Calculated properties

The neutral point defect N_i in fluorite-type CoSi2 (supercell of 24 atoms) was studied in DFT (PBEsol), where its density of states within about 0.4 eV of the Fermi level equals 0.296 states/eV per atom.

Within DFT (PBE), the (0 0 1) face of orthorhombic ZrAs2 (space group Pnma, No. 62) (film thickness 4.6 Å) is found to have a work function of 4.90 eV.

The (1 0 0) face of orthorhombic ordered GaAs0.8Sb0.2 (space group Imm2, No. 44) (film thickness 8.1 Å) was studied in DFT (PBEsol), where its mean distance to the nearest neighbour equals 2.469 Å, its distance between the film's outermost nuclei equals 7.078 Å and its shortest distance between two atoms equals 2.441 Å.

Within DFT (PBEsol), the point defect Sb_Ge in trigonal Sn2GeSTe2 (space group P3m1, No. 156) (site fraction 1/4) (remark: doubtful: it includes the strain energy of another functional's geometry) is found to have a substitution energy of 0.64 eV.

The neutral point defect V_Ni (site 2 of 2) in monoclinic PdNiGeSi (space group Pm, No. 6) (32-site supercell, all Δμ = 0 relative to the elemental phases) was studied in DFT (PBEsol), where its defect formation energy equals 1.46 eV.

Within DFT (PBEsol), the (10-10) face of trigonal MnPdTe2 (space group P-3m1, No. 164) (film thickness 14.3 Å) is found to have a work function of 4.84 eV.

The (0 1 0) face of orthorhombic ordered NbAs0.5P0.5 (space group Imm2, No. 44) (film thickness 3.4 Å) was studied in optB88-vdW, where its ionization energy equals 5.15 eV.

A free-standing 2D crystal of monoclinic ordered Bi2Se0.5S2.5 (space group Pm, No. 6) (3 monolayers) was studied in r2SCAN+D4 (remark: doubtful), where its electron affinity equals 5.07 eV.

The (001) surface of B-Ta2O5 (space group C2/c) (8.0 Å film) was studied in SCAN (remark: doubtful: it includes the strain energy of another functional's geometry), where its surface energy equals 1.69 J/m2.

A free-standing 2D crystal of monoclinic ordered Sn0.5Ge0.5Se2 (space group C2/m, No. 12) (1 monolayer) was studied in PBE+D3(BJ), where its electron affinity equals 5.48 eV.

The (1 1 0) face of fluorite-type LuH2 (space group Fm-3m, No. 225) (film thickness 10.6 Å) was studied in revPBE+D3(BJ) (remark: doubtful: it includes the strain energy of another functional's geometry), where its surface energy equals 1.74 J/m2.

The point defect Sb_Si (site 1 of 2) in monoclinic GeSi2N4 (space group P2_1/m, No. 11) (dopant: Sb, 25%) was studied in DFT (PBEsol) (remark: doubtful: the moment doesn't fit the electron count, so bands are partly filled on this k-mesh), where its net spin moment of the cell equals 0.858 μB and its largest spin moment on one atom equals 0.136 μB.

The (11-20) face of rhombohedral YAlO3 (space group R-3c, No. 167) (film thickness 5.3 Å) was studied in DFT (PBE), where its ionization energy equals 6.36 eV.

A free-standing 2D crystal of monoclinic MoSSe (space group Pm, No. 6) (2 monolayers) was studied in PBE+D3(BJ), where its cleavage energy equals 0.58 J/m2.

Within DFT (PBEsol), the (11-20) surface of PbSnSe2 (space group R-3m) (8.5 Å film) is found to have a mean distance to the nearest neighbour of 2.786 Å, a distance between the film's outermost nuclei of 6.352 Å and a shortest distance between two atoms of 2.753 Å.

Within HSE06@PBE, the (0 1 0) face of orthorhombic HfSiO4 (space group Cmmm, No. 65) (film thickness 13.1 Å) is found to have a calculated smallest direct gap of 3.584 eV.